First-principles data

OH- and H-passivated Si(100)-2×1 (one of each per dimer, OH lining one side of the row and H the other), C atom (in C3H9Si; bonded to 3 H and Si; one of 3 alike) of the adsorbed product of the step O-H* + SiMe3(NMe2) → O-SiMe3* + HNMe2, surface concentration Γ = 0.85 nm⁻²; r2SCAN ΔSCF on r2SCAN+rVV10 geometries (remark: its lab check passed, but had no case like this; the product may have lower forms); C 1s core-electron binding energy (CEBE) from the adsorbate-free substrate's vacuum level on a scale anchored to one measured line 288.60 eV
α-cristobalite SiO2(101) with 4.9 single silanols per nm², C atom (in C4H9AlO; bonded to O and 2 C) of the adsorbed product of the step O-AlMe(OiPr)* + H → O-AlMe(OCMe2)* + H2 (earlier: AlMe2(OiPr) monomer binds at O-H and loses Me as CH4), coverage 0.61 per nm²; HSE06 ΔSCF on r2SCAN+rVV10 geometries (remark: its lab check passed, but had no case like this; the product may have lower forms; about the mean of a spin-split line); C 1s core-electron binding energy (CEBE) from the adsorbate-free substrate's vacuum level on a scale anchored to one measured line 291.44 eV